Simulation summary

Formula, Symmetry, System, Functional, Remark, Defect formation energy [eV]
Mg3Au2Zn, P4/mmm, "neutral Mg vacancy (next to 4 Au, 6 Mg and 4 Zn), 24-atom cell, from the pure elements", HSE06, doubtful: it includes the strain energy of another functional's geometry, 1.05
Ir₄Ga₃Al, P4/mmm, "neutral aluminum on the gallium site (site 2 of 2), relative to the pure elements, supercell of 32 atoms", r2SCAN+SOC, doubtful: it includes the strain energy of another functional's geometry, -1.17
BaPd₄SnP₂, P4/mmm, "neutral vacant phosphorus site, relative to the pure elements, supercell of 32 atoms", PBEsol, -, 1.58
Ga₆Al₂N₅As₃, P1, "neutral vacant aluminum site (next to 2 N), relative to the pure elements, supercell of 32 atoms", PBEsol, doubtful: it relaxed to a cell whose proportions differ from the given one's by over 8%, 2.32